First-principles data

r2SCAN+rVV10 on rescaled r2SCAN geometries gives interstitial sulfur in cubic ZrN (zirconium nitride) in Fm-3m (S on the N site with the host atom pushed off it, p(S2) = 1 bar, assuming no compound formation) (remark: not checked against measurements; the lowest interstitial has a host atom off its site, which may take a high barrier to reach; in the undisturbed crystal it would dissolve less, bind to vacancies much more strongly and perhaps move faster; the small cell strains the interstitial, raising its energy) a log₁₀ solubility of S (S/host atomic ratio) at 100 °C of -63.1, a log₁₀ solubility of S (S/host atomic ratio) at 400 °C of -36.8 and a log₁₀ solubility of S (S/host atomic ratio) at 800 °C of -24.6.
rev-vdW-DF2 gives the reaction TiI4(g) + SiCl4(g) + 4 H2(g) → TiSi(s) + 4 HCl(g) + 4 HI(g) (remark: this method missed its lab check, putting depositions too far uphill) an electronic reaction energy ΔE_r of 5.89 eV, a free energy change of the reaction at 200 °C, 1 bar of each gas of 4.30 eV, a free energy change of the reaction at 300 °C, 1 bar of each gas of 3.99 eV and a free energy change of the reaction at 400 °C, 1 bar of each gas of 3.69 eV.
r2SCAN ΔSCF on r2SCAN+rVV10 geometries gives an O atom (in OH; bonded to H, and to C of the surface) of reacted H2O (split into OH (on C) and H (on C)) on (2×1)-reconstructed bare diamond(100) surface with unbuckled dimers (adsorbate coverage of 0.99 per nm²) (remark: other products may be lower) an O 1s core ionization energy (relative to the vacuum level of the surface with no adsorbate, calibrated using one experimental peak) of 538.13 eV.
r2SCAN on HSE06 geometries predicts that C on Al's site next to Si on Al's site in alpha-Al2O3 in R-3c (charge -1, spin 1/2, about C1 symmetry, nucleus: O with 1 Si at 1.63 Å and 2 Al at 1.84 to 1.85 Å, 2.48 Å from the atom with the most spin) has a ¹⁷O quadrupolar coupling constant C_Q of 4.49 MHz and a spin density integrated over the atom's Voronoi cell of 0.020 electrons.
PBEsol ΔSCF on r2SCAN+rVV10 geometries gives a Si atom (in Cl3Si; bonded to 3 Cl, and to As of the surface) of reacted SiCl4 (split into Cl3Si (on As) and Cl (on Ga)) on clean In0.5Ga0.5As(110) surface (adsorbate coverage of 0.69 per nm²) (remark: not checked against measurements; the alloy is an ordered stand-in; other products may be lower) a Si 2p3/2 chemical shift referenced to the silicon atom bonded to 4 Cl in the free SiCl4 molecule of -2.56 eV.
optB88-vdW//rev-vdW-DF2 predicts that the reaction Ti(CH3CH(CH3)O)4(g) + 7/2 N2H4(g) → TiN(s) + 4 CH3C(CH3)O(g) + 6 NH3(g) (remark: this method missed its lab check, putting depositions too far uphill) has an electronic reaction energy ΔE_r of -2.24 eV, a free energy change of the reaction at 200 °C, 1 bar of each gas of -6.99 eV, a free energy change of the reaction at 300 °C, 1 bar of each gas of -7.87 eV and a free energy change of the reaction at 400 °C, 1 bar of each gas of -8.74 eV.
r2SCAN+rVV10 gives an O vacancy near the interface of La-doped HfO2/SiO2 on Si(001) (4.8 Å into the amorphous HfO2 from interface 2, the first interface of SiO2 with HfO2, total charge 0, reaction: the O vacancy + H2 → 2 H on its cations) (remark: one path at one site in one model; the reactants have a lower arrangement; not checked against measurements) a relative energy of the initial state (zero: separated neutral site and H2 gas molecule) of 0.01 eV.
r²SCAN predicts that B_i migration in orthorhombic MoN (molybdenum mononitride) in Pnma (B replacing N by kick-out at equilibrium, rate-limiting saddle for (100) in-plane diffusion, B first shell 1 N, N host atoms displaced off ideal sites) has a lower vibrational energy ħω of B perpendicular to the migration path (host atoms fixed) of 85 meV and a higher vibrational energy ħω of B perpendicular to the migration path (host atoms fixed) of 121 meV.
r²SCAN gives an In atom (bonded to 6 O; 3.70 Å from the defect) at interstitial H (charge +1; as a hydroxyl; nearest metals In at 2.6 Å, In at 2.7 Å, In at 2.7 Å, In at 2.9 Å and In at 2.9 Å) in amorphous In2O3 (a-In2O3) (remark: not checked against measurements; a learned potential made the glass; without the cell's charged background, about 0.2 eV higher per unit of positive charge; with the core hole its sign may differ) an In 1s XPS binding energy shift (initial-state approximation) referenced to the mean of all In sites in the defect-free film of 0.27 eV and an initial-state contribution to the In 1s binding energy shift, referenced to the same atom with no defect present of -0.02 eV.
PBEsol gives the B step (close-packed, with a triangular microfacet) on the (111) surface of Pt in Fm-3m (unreconstructed, one layer high) (remark: not checked against measurements; fitted to a few narrow terraces) an A in the step energy per length β(w) = β_0 + A/w² (w = terrace width) of 1751 meV Å.
G0W0@ωB97X-D3(BJ)//ωB97X-D3(BJ) predicts that gaseous CF3CH=CHF (name: (E)-1,3,3,3-tetrafluoropropene) has a binding energy of occupied level 7, counted from the highest, with levels of like energy grouped of 17.3 eV, a binding energy of occupied level 8, counted from the highest, with levels of like energy grouped of 17.3 eV, a binding energy of occupied level 9, counted from the highest, with levels of like energy grouped of 18.7 eV and a binding energy of occupied level 10, counted from the highest, with levels of like energy grouped of 19.9 eV.
TASK gives near-interfacial V_O defect containing 2 added F atoms, a-HfO2 on a-SiO2 (2.7 Å into the a-HfO2 from interface 1) (remark: one site in one model; shallow levels aren't counted; includes a wider rearrangement of the stack) a stable charge state at the VBM of amorphous HfO2 of 2 e and a stable charge state with the Fermi level at the conduction band minimum of a-HfO2 of 0.00 e.
binary-encounter-Bethe (BEB) theory on G0W0 levels//ωB97X-D3(BJ) predicts that gaseous C2H5 (name: ethyl radical) (remark: not checked against measurements) has a total electron-impact ionization cross section at 70 eV of 6.14 Å², a total electron-impact ionization cross section at 100 eV of 5.93 Å², a total electron-impact ionization cross section at 200 eV of 4.64 Å², a total electron-impact ionization cross section at 500 eV of 2.69 Å² and a total electron-impact ionization cross section at 1000 eV of 1.62 Å².
r2SCAN ΔSCF on r2SCAN+rVV10 geometries gives a C atom (in C6H17HfN2O; bonded to 2 H, N and C; one of 2 alike) of the adsorbed product of the step O-Hf(NEtMe)3* + H2O → O-Hf(NEtMe)2(OH)* + HNEtMe (earlier: Hf(NEtMe)4 binds at O-H and loses NEtMe as HNEtMe) on hydroxyl-covered monoclinic ZrO2(001) with a bridging OH density of 7.5 × 10¹⁴ cm⁻² (adsorbate coverage of 0.93 per nm²) (remark: its lab check passed, but had no case like this; the product may have lower forms) a C 1s core ionization energy (relative to the vacuum level of the surface with no adsorbate, calibrated using one experimental peak) of 290.22 eV.
LAK on r2SCAN geometries gives an O atom (bonded to 1 Ga and 2 Zn; 3.99 Å from the defect) at an O vacancy holding one H (charge +1; as H on metal; the missing O was bonded to 2 Ga and 1 Zn; nearest metals Ga at 1.8 Å, Ga at 1.9 Å, Zn at 2.6 Å, Zn at 2.9 Å and Ga at 3.3 Å) in amorphous Ga-Zn oxide (Ga:Zn = 1:1) (remark: such values missed their lab check; a learned potential made the glass) an oxygen-17 quadrupolar coupling C_Q of 4.55 MHz.
PBEsol ΔSCF on r2SCAN+rVV10 geometries gives a surface Si atom (bonded to 3 C, and to C of the adsorbate; 0.1 Å above the adsorbate-free surface's top heavy atom) beside reacted SiMe3Cl (split into C2H6ClSi (on C and Si) and CH3 (on Si)) on non-passivated (11-20) surface of 4H-SiC (adsorbate coverage of 0.93 per nm²) (remark: its lab check passed, but had no case like this; other products may be lower) a Si 2p3/2 core ionization energy (relative to the vacuum level of the surface with no adsorbate, calibrated using one experimental peak) of 105.43 eV and a binding energy offset of the silicon 2p3/2 photoemission peak from the substrate's own peak of -0.14 eV.
B3LYP-D4/C-PCM gives the transition state for acid hydrolysis of the Y-O bond of Y(OH)2(H2O)-OY(OH)2(H2O) (an Y2O3 cluster model) by H3O⁺ in water (3 further explicit waters, etchant at 1 mol/L, hydrolysis; at this point: Y-O breaks) an imag. freq. (abs. value) of 71 cm⁻¹.
PBEsol predicts that Al-site Cu at the commensurate RuAl(110)/TaN(0001) heterointerface, with TaN in the WC structure type and Ta-terminated (1.51 nm² of interface per solute atom, surface cell ratio 6:10, relative rotation 24.7°, residual TaN strain 1.6% / -0.5%) (remark: the same calculation in r2SCAN missed its lab check; an idealized interface, with no sites tried inside the TaN; the conductor would break within itself first) has a Rice-Wang ΔW_sep per solute, solute retained on the cleaved RuAl surface (< 0 embrittling) of 0.29 eV.
r²SCAN predicts that the vacancy–fluorine complex (V_Ga–F_i) in GaN (gallium nitride) (N↑ − N↓ equivalent to 0 μB at q = -2 and 1 μB at q = -3) (remark: one charge is never the lowest (negative U); this method missed its lab check) has an ε(3-/2-) − E_v of 2.17 eV and an E_c − ε(3-/2-) of 0.19 eV.
r2SCAN+rVV10 gives a bilayer of GaSe-type Ga2SSe (Se-Ga-Ga-S from the bottom) on PtSe2 sliding from AbC AbbA to AbC BccB stacking (stacking listed bottom to top, anions in uppercase, layers strained to a common in-plane lattice constant) (remark: not checked against measurements; the shear stress is rough) a peak interlayer shear stress (out of AbC BccB stacking) of 303 MPa.
PBEsol predicts that N/F anion-codoped Pca21 ZrO2, N on 3.12% and F on 3.12% of the anion sublattice (tetragonal-phase-mediated homogeneous ferroelectric switching, Zr32O60N2F2 supercell, zero external stress) (remark: the same calculation in r2SCAN+rVV10 missed its lab check; real films switch at far lower fields) has an intrinsic coercive field from the maximum slope of the switching path, forward of 11.1 MV/cm and a homogeneous-switching coercive field from the path's steepest slope, backward of 10.5 MV/cm.
rev-vdW-DF2 gives TMCS adsorbed on a bare IrO2(110) surface (non-dissociative adsorption, θ = 0.83 nm⁻²) (remark: the thin slab distorts; at best metastable, as a reacted form is lower in r2SCAN+rVV10) a shortest bond from adsorbate Cl to surface Ir of 2.43 Å.
PBEsol predicts that the band of the O-H stretch of OH bonded to Hf (the highest in wavenumber of 3 such; one mode per cell) at the reacting site after the step O-HfCl(OH)2* + H2O → O-Hf(OH)3* + HCl (earlier: HfCl4 binds at O-H and loses Cl as HCl, then H2O replaces the grafted group's Cl with OH, releasing HCl (twice)) on α-cristobalite SiO2(101) with 4.9 single silanols per nm² (1.6 nm² cell) (remark: such values missed their lab check in r2SCAN+rVV10; the product may have lower forms) has an ω_harm of 3828 cm⁻¹.
PBEsol predicts that the band of the bend of SiH bonded to two Ge and Si (one mode per cell) at the reacting site after the step SiH2* → SiH* + H* (bridging neighbouring atoms of two dimers in one row (Ge and Ge)) on 1 ML Ge/Si(001)-2×1, otherwise clean (computational cell 2.4 nm² in area) (remark: not checked against measurements; the product may have lower forms) has an out-of-plane IR intensity per cell of 0.0 km/mol.
r2SCAN+rVV10 on rescaled rev-vdW-DF2 geometries predicts that Mg in place of one Si atom 2.7 Å below the Si-terminated hexagonal MoSi2(10-11) surface (remark: the same calculation in rev-vdW-DF2 missed its lab check on pure metals) has a substitutional formation energy E_form (Mg supplied by solid magnesium, Si removed to solid silicon) of 1.21 eV and a solute segregation energy (zero at the corresponding site 4.5 Å deep, negative where this site is more stable) of -0.15 eV.
r2SCAN+rVV10//rev-vdW-DF2 predicts that the elementary step N2H4* → NH2NH* + H* on NH-covered Ru(10-15) with 8.9 preadsorbed NH per nm² (slab area 1.35 × 10⁻¹⁴ cm² per cell) (remark: the same calculation in rev-vdW-DF2 missed its lab check on clean surfaces' barriers; any barrier to entering the layer is left out) has an E_TS relative to the gas-phase reactant of -0.54 eV.
r²SCAN predicts that Ar trapped at a vacancy of Ta in TaN in P-6m2 (remark: not checked against measurements; the small cell strains the interstitial, raising its energy; a lower, broken-up form of the interstitial isn't counted) has a base-10 logarithm of the number of vacancies per host atom needed to bind half of the argon atoms at 100 °C of -137.6, a base-10 logarithm of the number of vacancies per host atom needed to bind half of the argon atoms at 400 °C of -76.2 and a base-10 logarithm of the number of vacancies per host atom needed to bind half of the argon atoms at 800 °C of -47.8.
r2SCAN on r2SCAN+rVV10 geometries gives a surface Si atom (bonded to 2 Si and 3 Ti, and to S of the adsorbate; 0.1 Å below the adsorbate-free surface's top heavy atom) beside adsorbed atomic S on clean (001)-oriented C54 TiSi2 surface (adsorbate coverage of 0.64 per nm²) (remark: the thin slab distorts; the surface is metastable, as it has a lower form) an atoms-in-molecules (AIM) charge on Si in the ground state of 0.02 e and a final-state Bader charge of Si, including the core-hole charge of -0.70 e.
HSE06 predicts that gallium-site silver in GaP (gallium phosphide) (remark: may be too deep) has a full width at half maximum of the emission band at 300 K for electron capture at charge -1 of 0.22 eV.
LDA predicts that Ce-doped wurtzite Zn0.67Mg0.33O with Ce on 4.17% of cation sites and charge-compensating vacancies on 4.17% of cation sites (fully relaxed, one Zn28Mg16Ce2O48 SQS, uniform switching through the layered hexagonal (P6_3/mmc) structure) (remark: not checked against measurements) has a switching barrier E_b of 37.2 meV per formula unit, a relative energy of the reversed state (initial state = 0, dopants not redistributed) of -7.9 meV per formula unit and a ferroelectric polarization P_s along c, half of the total reversal 2P_s of 72.3 μC/cm².
DD-r2SCAN gives silicon-site iron in beta-silicon nitride (lowest-energy configuration for each charge state) (remark: the supercell may bias an open shell's anisotropy; not checked against measurements) a sensitivity of the defect formation energy to biaxial tensile strain in the (001) plane, charge state -2, electron chemical potential at the VBM of -227 meV/%, a rate of change of the formation energy with uniaxial-stress tensile strain along [100], q = -2, Fermi energy at the valence band edge, lowest value over orientations of -102 meV/% and a strain coefficient of the formation energy (tension positive) for uniaxial loading along [100] with free lateral relaxation, most positive over orientations, charge -2, Fermi level at E_V of -31 meV/%.
HSE06 gives Si on Ga's site with added H near the interface of Al2O3 on GaN(0001) (0.9 Å from the Al2O3/Ga-face GaN(0001) interface (interface 1), on the GaN side) (remark: one site in one model; not checked against measurements) a H binding energy E_b (free-atom reference, positive if bound, E_F at the GaN CBM) of 1.80 eV.